{"compound": "CaPdTe", "space_group": "F-43m", "method": "rVV10", "lowest zone-center optical phonon frequency (negative if imaginary) [1/cm]": 92.84}
{"compound": "trigonal Ga3InP3As", "space_group": "P3m1", "method": "r²SCAN", "lowest zone-center optical phonon frequency (negative if imaginary) [1/cm]": 53.21}
{"compound": "orthorhombic Mg3CdSeTe3", "space_group": "Amm2", "method": "r²SCAN", "lowest zone-center optical phonon frequency (negative if imaginary) [1/cm]": 37.55}
{"compound": "tetragonal Al2AuTi", "space_group": "P4/mmm", "method": "BLYP", "lowest zone-center optical phonon frequency (negative if imaginary) [1/cm]": 100.8}
{"compound": "orthorhombic Al3PtRhRu", "space_group": "Amm2", "system": "+3% equibiaxial strain in (001)", "method": "r²SCAN", "lowest zone-center optical phonon frequency (negative if imaginary) [1/cm]": 104.3}
{"compound": "tetragonal GaInNa2Se4", "space_group": "I-4", "system": "under an applied pressure of 0.5 GPa", "method": "HSE", "lowest zone-center optical phonon frequency (negative if imaginary) [1/cm]": 53.87}
{"compound": "Sr6AlFeO2", "space_group": "Fm-3m", "method": "r²SCAN", "remark": "doubtful: the run may have ended in a false, metastable or unconverged electronic or spin state", "lowest zone-center optical phonon frequency (negative if imaginary) [1/cm]": -105.3}
{"compound": "trigonal Mg5CdS5Se", "space_group": "P3m1", "method": "r²SCAN", "lowest zone-center optical phonon frequency (negative if imaginary) [1/cm]": 35.23, "mean high-frequency relative permittivity": 4.090, "direction-averaged n(0)": 2.022, "extraordinary minus ordinary refractive index": -0.003}